First-principles data

[phonons alone in r²SCAN, at 300 K] intermetallic Hf₅ReOs₄ (space group R-3m): electron λ_mfp (300 K, r2SCAN) = 57.8 nm
[G₀W₀@r²SCAN] thallium oxide (Tl₂O) (space group R-3m), start: r²SCAN: lowest direct QP gap from one-shot GW starting from r2SCAN = 1.19 eV, direct QP gap minus fundamental QP gap (G_0W_0 from r2SCAN) = 0.00 eV
[Boltzmann transport with scattering in proportion to the density of states (r²SCAN's bands fitted to HSE06's, with spin-orbit coupling)] radium strontium lead telluride (RaSr₂PbTe₄) (space group Cmmm), temperature: 600, bands: hse06, doping: 21: thermopower at 600 K for electron doping of 10²¹ cm⁻³ in the DOS scattering model = -13 μV K⁻¹, p-type Seebeck coefficient S (p = 10²¹ cm⁻³, T = 600 K, τ⁻¹ ∝ DOS) = 98 μV K⁻¹
[r²SCAN+rVV10] CdGa2SnAs4 (space group I-42m): lattice thermal conductivity along the most conductive direction at 300 K (BTE, r2SCAN) = 12.26 W/mK, increase in lattice thermal conductivity on isotopic purification at 300 K (dispersion-corrected r2SCAN) = 1.8 %
[the bands' velocities (r²SCAN, with PBEsol's spin-orbit correction)] ordered NiSb₀.₅As₀.₅ (space group Pmmn), spin-orbit: if heavy: plasma frequency ωp (r²SCAN, with any spin-orbit correction) = 6.08 eV
[Boltzmann equation in r²SCAN] CsIn(SeO3)Br2 (space group P-1), temperature: 300 (remark: relaxed again to an a axis 8% shorter than its try's): mean phonon Γ/ω at 300 K (r2SCAN BTE) = 8.01 %
[HSE06] MoO3 (space group P212121): net magnetization = 0.0 Bohr magnetons per atom
[r2SCAN] iridium silicide (IrSi₂) (space group Fm-3m): net magnetization = 0.0 Bohr magnetons per atom
[evGW0] Cs₂AlTi₂BO₈ (space group I-42d): computed bandgap energy = 7.3 eV
[r²SCAN+rVV10] SiP4Se2 (space group P-1): cell volume per atom = 25 Å³/atom
[r2SCAN] platinum indium selenide (Pt₃In₂Se₂) (space group R-3m), (0001)-oriented surface: surface energy γ = 0.3 J m⁻²
[r2SCAN] titanium cadmium boride (Ti₅CdB₈) (space group P-6m2): 300 K resistivity of 8-nm-wide square nanowires calculated with the r²SCAN functional = 21.1 μΩ cm
[HSE06] titanium tin oxide (TiSnO₄) (space group P-42₁m): cell volume per atom = 11 Å³/atom
[r²SCAN+rVV10] NaCa₂Y₂AsS₄ (space group C2/m): shear elastic modulus = 43 GPa, elastic modulus = 105 GPa
[r2SCAN] Dy₈CP₆ (space group Fm-3m) (remark: 4f moments left out): maximum on-site magnetic moment = 0.02 μB, abs(P(EF)) = 1 %
[HSE06 with spin-orbit coupling where it matters, over all directions] InAsSe₃ (space group C2/m), carriers: electrons: electron band mass = 0.26 m0